Simulation summary

| Crystal | Case | Method | Remark | Energy of adsorption, negative when adsorption is favorable [eV] |
|---|---|---|---|---|
| H2O adsorbed on bare α-quartz SiO2(0001) with siloxane-bridge termination | 0.70 intact molecules per nm² | ωB97M-V//r2SCAN+rVV10 | not checked against measurements | -0.19 |